DFT results

Calculations on tetragonal Zn₂GeSe₄ (I4̄2m, No. 121) with Boltzmann equation in r²SCAN yield a share of the lattice thermal conductivity that is tunnelling between modes at 300 K by the Boltzmann equation in r2SCAN of 1.14 %, a ratio of the best direction's lattice thermal conductivity to the worst's at 300 K by the Boltzmann equation in r2SCAN of 1.63, a lattice thermal conductivity in its worst direction at 300 K by the Boltzmann equation in r2SCAN of 5.65 W/(m K), a mean width of the phonons, as a share of their frequency, at 300 K by the Boltzmann equation in r2SCAN of 0.95 %, a mean lattice thermal conductivity at 300 K by the Boltzmann equation in r2SCAN of 6.84 W/(m K) and a mean lattice thermal conductivity in r2SCAN at 300 K in grains of 20 nm of 1.73 W/(m K).
With Boltzmann equation in r²SCAN+rVV10, we obtain for orthorhombic CuMgGaTe₃ (C222₁, No. 20) (temperature: 300) a mean lattice thermal conductivity at 300 K by the Boltzmann equation in r2SCAN of 7.01 W/(m K), a lattice thermal conductivity in its worst direction at 300 K by the Boltzmann equation in r2SCAN of 4.91 W/(m K), a ratio of the best direction's lattice thermal conductivity to the worst's at 300 K by the Boltzmann equation in r2SCAN of 1.69, a mean width of the phonons, as a share of their frequency, in r2SCAN with dispersion forces at 300 K of 1.2 % and a share of the lattice thermal conductivity that is tunnelling between modes at 300 K by the Boltzmann equation in r2SCAN of 1.41 %.